Calculated properties

gaseous ZnMe(tBu), name: (tert-butyl)(methyl)zinc by CCSD(T)//ωB97X-D3(BJ) (remark: not checked against measurements) -> adiabatic ionization energy 7.87 eV
gaseous LaCl(NHtBu), name: (tert-butylamido)chlorolanthanum by ωB97M-V//ωB97X-D3(BJ) (remark: not checked against measurements) -> adiabatic ionization energy 4.99 eV